DFT results

Within HSE06 at r2SCAN's lattice, Cu on Zn's site next to Si on Zn's site in wurtzite ZnO (P63mc) (charge +2, C1 symmetry) is found to have an interatomic distance d_Si–O from the defect Si, averaged over 4 adjacent O atoms of 1.657 Å.

The Ca_Ga–Si_Ga complex in beta-Ga2O3 (No. 12) (charge state 0, on 6-fold and 4-fold coordinated Ga sites, C1 symmetry) was studied in HSE06 at r2SCAN's lattice, where its interatomic distance d_Si–O from the defect Si, averaged over 4 adjacent O atoms equals 1.640 Å.